DFT results

compound	symmetry	case	functional	result
cubic Na2WO4	-	-	r²SCAN	EST (electron) 1.07 eV; energy of the self-trapped electron level below the conduction band edge 2.39 eV; depth of the small electron polaron state localised on tungsten 2.39 eV
Mn9Ag2Al5	P4/mmm	(001) surface, slab: large	RPBE	DFT-RPBE adsorption energy E_ads of H -0.42 eV; DFT-RPBE adsorption energy E_ads of N -1.21 eV; hydrogen adsorption energy minus nitrogen adsorption energy calculated with the RPBE functional 0.79 eV
trigonal Na3Ba2AgTe4	P-3m1, no. 164	-	HSE	calculated band gap Eg 2.61 eV
monoclinic Mg4W3TeO16 (1 1 -1)	P2, no. 3	-	r²SCAN	surface energy 1.02 J/m^2
tetragonal Rh4PtCu4Zn7Ge2	P4/mmm, no. 123	-	r²SCAN	ΔEf -0.32 eV/atom
hexagonal Mg2CoGa	P63/mmc, no. 194	-	r²SCAN+rVV10	max. atomic moment 1.06 μB; Js 0.00 T; abs((N_↑ − N_↓)/(N_↑ + N_↓)) at EF 0.00 %; energy change from FM to the most stable non-FM ordering -42 meV per magnetic atom
alpha-GeS	-	H interstitial (H_i)	the study of a defect (r²SCAN+rVV10, against HSE06's band edges)	mid-gap defect formation energy in the most favourable chemical-potential limit 1.34 eV
hexagonal ordered Ta0.5Nb0.5N	P-6m2, no. 187	-	r²SCAN	ΔEf -1.34 eV/atom
K2Y4Sn2S11	P4/ncc	-	r²SCAN+rVV10	magnetic moment per atom 0.00 μB/atom
rhombohedral Rh3Te8	R-3, no. 148	-	r²SCAN	magnetic moment per atom 0.00 μB/atom
BS	R3m	(0001) surface	r²SCAN+rVV10	surface energy 0.15 J/m^2
rhombohedral Pt3In2P2 (11-20)	R-3m, no. 166	-	r²SCAN+rVV10	surface energy 1.28 J/m^2
Sr6Zn3Ga2Sn2Se16	I213	-	HSE	calculated band gap Eg 2.69 eV
rhombohedral ordered IrSb1.5As1.5	R-3, no. 148	-	HSE	calculated minimum direct band gap 0.73 eV; calculated Eg (with SOC) 0.75 eV
Ta3Ga2C2	P-3m1	-	r²SCAN	ΔEf -0.53 eV/atom
rhombohedral NaPtSc6I12	R-3, no. 148	-	r²SCAN+rVV10	bulk elastic modulus 23 GPa
orthorhombic RbPt3In5Ga	Pmmn, no. 59	-	r²SCAN+rVV10	G 17 GPa; modulus of elasticity 46 GPa
cubic Li2MgNi3O8 (1 0 0)	P4332, no. 212	-	r²SCAN	adsorption energy of H from the exchange-correlation functional chosen for this run -2.69 eV
tetragonal Ac4Bi2MgO4	I4/mmm, no. 139	-	r²SCAN	calculated density 9.18 g/cm3; energy above the convex hull of competing phases 46 meV/atom; cohesive energy of the solid 5.51 eV/atom
orthorhombic CaMg(CO3)2	Pnnm, no. 58	-	r²SCAN	calculated minimum direct band gap 5.21 eV
Cu3PSe3S	Cm	-	r²SCAN	bulk elastic modulus 76 GPa
NaLaSiO4	Pnma	-	HSE	calculated minimum direct band gap 5.81 eV
monoclinic Sc2(NH2)F5	C2, no. 5	-	HSE	calculated band gap Eg 6.51 eV
Mg5Zn7O12	Pm	-	r²SCAN+rVV10	conduction-band density of states effective mass 0.29 m_e; m*_DOS,h 5.99 m_e; minimum energy separation to the next conduction band for states near the CBM 2.31 eV; lightest principal electron mass 0.29 m_e; maximum directional electron effective mass 0.30 m_e; splitting between the spin-up and spin-down conduction band minima 0.00 eV
tetragonal Ba3ScPt2Zn2O3	P4/mmm, no. 123	-	r²SCAN	bulk elastic modulus 72 GPa
Ta20W4AsS3	P4mm	-	r²SCAN	ΔEf -0.30 eV/atom
CsLi2AlAs2	Ibam	-	r²SCAN+rVV10	ΔEf -0.79 eV/atom
orthorhombic Sc2SbSe	Pnma, no. 62	-	r²SCAN	G 47 GPa; modulus of elasticity 117 GPa
trigonal ordered Sr0.5Ca0.5Ir2	P-3m1, no. 164	-	r²SCAN	ΔEf -0.43 eV/atom
Cs6CdCl8	Fm-3m	-	evGW0 from r²SCAN	Eg^dir (evGW₀) 7.35 eV
orthorhombic Li3Ba3YSc2O9	C2221, no. 20	-	r²SCAN+rVV10	average volume per atom 13.4 A^3/atom
orthorhombic LaCo	Cmcm, no. 63	-	r²SCAN	magnetic moment per atom 0.00 μB/atom